Calculated properties

PtK₂F₆ (P3̄m1), O substitutional on F, 8.33% O doping / rVV10 / M_tot per cell 1 Bohr magnetons / maximum spin magnetic moment on a single atom 0.518 Bohr magnetons
AlInSc₂N₄ (P2/m), neutral vacant In site, 32-atom supercell / PBEsol (remark: doubtful) / M_tot per cell 0.004 Bohr magnetons / maximum spin magnetic moment on a single atom 0.000 Bohr magnetons
CdTe, Bi substitutional on Te, 1 out of 16 / PBEsol (remark: doubtful) / M_tot per cell 0.152 Bohr magnetons / maximum spin magnetic moment on a single atom 0.018 Bohr magnetons
Al₂YLaO₆ (R32), Pb substitutional on Al, 1 out of 8 / PBEsol / M_tot per cell 0.999 Bohr magnetons / maximum spin magnetic moment on a single atom 0.266 Bohr magnetons